Simulation summary

DFT-r2SCAN gives the oxygen vacancy (V_O) close to the interface of ZnO(11-20) with amorphous Al2O3 (d = 2.3 Å from interface 1 into ZnO, NN: 4 Zn) (remark: one site in one model; a metastable level in HSE06; the same calculation in HSE06 missed its lab check) an E(+1/0) − EV, with EV of ZnO of 0.98 eV.